{"compound": "Rb₂TiF₄Cl₂", "space_group": "C2/m", "method": "HSE06", "enthalpy of formation [eV per atom]": -2.9}
{"compound": "LaAgN", "space_group": "P4/nmm", "method": "HISS", "theoretical band gap E_g [eV]": 0.0}
{"compound": "rock-salt cesium fluoride", "system": "+1.5% biaxial strain in the (001) plane", "method": "r2SCAN", "theoretical band gap E_g [eV]": 6.0, "expt.": "unstrained CsF (Fm-3m): band gap 10.0 eV"}
{"compound": "SrCa₂F₆", "space_group": "P3̄1m", "method": "HSE06", "volume [Å³ per atom]": 17}